Relaxed structures from a DFT study of Na on Al's site in GaAl7N8 (Cm)

They can include metastable forms and reference structures, such as a clean host or a free molecule. Learned potentials proposed many of the starting structures, and made any amorphous part.

A periodic cell (Al27Ga4N32Na, net moment 2 μB), relaxed in HSE06 with forces of up to 0.13 eV/Å left:
64
Lattice="-5.0094 -6.2314 -5.3961 5.0094 -6.2314 5.3961 -5.0098 -6.2314 5.3975" pbc="T T T"
Al -5.022 -7.782 -2.692
Al -2.482 -9.352 -1.828
N -4.388 -9.348 -1.845
N -4.689 -6.221 -1.782
Na -2.48 -6.208 -1.764
Al -0.004 -9.354 -0.004
N -6.961 -9.326 -0.015
Ga -5.015 -9.344 -0.023
N -1.91 -9.35 -0.006
N -1.905 -3.131 -0.001
Ga 0.001 -0.01 0.002
N -1.831 -6.23 0.348
Al -7.539 -10.902 0.821
N -4.386 -10.935 0.88
Al -2.502 -10.914 0.876
N 0.602 -10.88 0.925
N -4.409 -7.765 0.924
N 0.617 -7.843 0.927
N 0.62 -4.631 0.929
N 0.604 -1.595 0.917
Al -2.532 -7.865 0.959
Al -2.539 -4.606 0.976
N -6.788 -10.635 2.539
N -6.818 -14.212 2.581
Al -5.003 -14.055 2.673
N -1.928 -14.052 2.678
Al -4.896 -10.893 2.677
N -1.951 -10.878 2.666
Al -0.046 -10.913 2.703
Al -5.01 -7.781 2.71
N -1.899 -7.806 2.725
Al -0.001 -7.798 2.701
N -1.892 -4.665 2.732
Al 0.009 -4.673 2.706
N -4.4 -15.596 3.612
Al -2.52 -15.572 3.594
N -4.393 -12.471 3.552
Al -2.425 -12.466 3.59
Al -2.519 -9.359 3.596
N 0.612 -9.357 3.557
N -4.411 -9.33 3.6
Al 2.485 -9.278 3.625
N -4.383 -6.231 3.563
Al -2.492 -6.237 3.599
N 0.581 -6.242 3.594
Al 2.483 -6.229 3.597
Ga -4.914 -12.466 5.402
N -1.958 -12.467 5.434
Al -0.049 -12.463 5.404
N -1.962 -9.373 5.366
Ga -0.024 -9.351 5.394
Al -5 -9.349 5.399
N -1.91 -6.241 5.397
Al -0.003 -6.242 5.396
N 3.062 -6.242 5.386
Al -2.508 -14.026 6.315
Al -2.501 -10.9 6.32
N 0.597 -10.936 6.326
Al -2.5 -7.816 6.304
N 0.631 -7.766 6.285
Al 2.505 -7.792 6.292
N -1.897 -14.003 8.102
N -1.902 -10.944 8.109
Al -0.01 -10.906 8.112

A periodic cell (Al27Ga4N32Na, net moment 2 μB), relaxed in DD-RSH-CAM with forces of up to 0.13 eV/Å left:
64
Lattice="-5.0094 -6.2314 -5.3961 5.0094 -6.2314 5.3961 -5.0098 -6.2314 5.3975" pbc="T T T"
Al -5.053 -7.776 -2.686
Al -2.524 -9.419 -1.764
N -4.394 -9.333 -1.835
Na -2.478 -6.25 -1.763
N -4.689 -6.238 -1.777
Al -2.477 -3.108 -1.827
N -6.918 -12.449 0.007
Al -5.009 -12.448 0.005
N -1.947 -12.448 -0.004
Ga 0.005 -12.448 0.008
N -6.969 -9.316 -0.026
Ga -5.03 -9.339 0.004
N -1.904 -9.326 0.006
N -1.908 -3.111 0.001
Al 0 -3.106 0.003
N -1.828 -6.228 0.353
Al -7.505 -10.87 0.917
N -4.376 -10.927 0.896
Al -2.504 -10.9 0.903
N 0.607 -10.862 0.924
N -4.41 -7.753 0.937
N 0.625 -7.83 0.935
N 0.621 -4.616 0.934
N 0.605 -1.58 0.932
Al -2.538 -7.852 0.984
Al -2.532 -4.594 0.967
N -6.78 -14.294 2.54
N -6.816 -10.71 2.587
Al -4.882 -14.03 2.681
N -1.948 -14.045 2.671
Al -5.005 -10.866 2.678
N -1.925 -10.869 2.683
Al -0.009 -10.909 2.71
Al -5.018 -7.782 2.721
N -1.891 -7.796 2.738
Al 0.012 -7.788 2.71
N -1.897 -4.651 2.73
Al 0 -4.66 2.706
N -4.408 -15.592 3.605
Al -2.517 -15.564 3.603
N -4.391 -12.451 3.555
Al -2.421 -12.455 3.594
Al -2.518 -9.352 3.601
N -4.398 -9.325 3.618
N 0.625 -9.342 3.555
N -4.379 -6.228 3.567
Al -2.489 -6.221 3.603
N 0.583 -6.217 3.598
Al 2.486 -6.231 3.603
Al -4.996 -15.573 5.406
Ga -4.902 -12.456 5.409
N -1.958 -12.454 5.441
Al -0.047 -12.459 5.408
N -1.95 -9.364 5.387
Ga -0.001 -9.345 5.377
Al -2.53 -7.792 6.215
Al -2.497 -14.024 6.328
Al -2.506 -10.894 6.323
N 0.602 -10.926 6.327
N 0.628 -7.753 6.283
Al 2.51 -7.777 6.277
N -1.9 -13.976 8.116
N -1.895 -10.919 8.11
Al 0.002 -10.913 8.112
